Within transition-state theory on rev-vdW-DF2//r2SCAN+rVV10 (no better than guessing on published processes), the initial uptake of RuO4 after the inhibitor pyrrole (100 Pa; a layer with a one-molecule gap in each cell wherever it stays) on clean Cu(111) vs. SiOCH modelled as methylated a-SiO₂ with 2.8 Si-CH₃/nm² and 1.4 OH/nm² (precursor at 10 Pa) (remark: this method missed its lab check on sticking probabilities; first steps on ideal surfaces, not a film's selectivity; one patch of a glass that a learned potential made; the slab may have a lower form; this approach missed its lab check on selectivity; uptake on Cu(111) is rough; uptake on SiOCH may be too low) is found to have a log10 of the uptake rate ratio of Cu(111) to SiOCH at 150 °C of 13.8, a log10 of the uptake rate ratio of Cu(111) to SiOCH at 250 °C of 11.9 and a log10 of the uptake rate ratio of Cu(111) to SiOCH at 350 °C of 10.6.